DFT results

[DFT-r2SCAN] cubic K4SrU3O12 (space group Im-3m, #229): incompressibility = 104 GPa
[DFT-r2SCAN] orthorhombic Ti2TaC3 (space group Immm, #71): incompressibility = 289 GPa
[DFT-PBEsol] tetragonal tungsten hemiboride (space group I4/mcm, #140): incompressibility = 349 GPa
[DFT-r2SCAN] dolomite-type CaSn(BO3)2: incompressibility = 124 GPa
[DFT (LDA)] YAuPb (space group F-43m): incompressibility = 90 GPa
[DFT-r2SCAN] orthorhombic Ti3CrCo2 (space group Cmmm, #65): incompressibility = 133 GPa
[r²SCAN+rVV10] monoclinic Fe3Co7 (space group C2/m, #12): incompressibility = 208 GPa
[DFT-r2SCAN] YWN3 (space group C2/c): incompressibility = 72 GPa
[DFT-r2SCAN] tetragonal CdZnSn2As4 (space group I-4, #82): incompressibility = 58 GPa
[DFT-r2SCAN] tetragonal Ba2NiScAsO3 (space group P4/nmm, #129): incompressibility = 90 GPa
[r²SCAN+rVV10] monoclinic SrYPd2 (space group P21/m, #11): incompressibility = 63 GPa
[DFT-r2SCAN] cubic Rh2Ge (space group Fm-3m, #225): incompressibility = 202 GPa